Computed values

r2SCAN predicts that monoclinic Na2ZnF4 (P2/c) has a ΔEf of -2.8 eV per atom.

r2SCAN gives rhombohedral CoWN2 (R3m) a ΔEf of -0.3 eV per atom.

HSE06+D3 gives hexagonal Li2NbSe2Br (P-6m2) a ΔEf of -1.4 eV per atom.

r2SCAN+rVV10 gives orthorhombic SrBeF4 (strontium fluoroberyllate) (Fddd) a ΔEf of -3.9 eV per atom.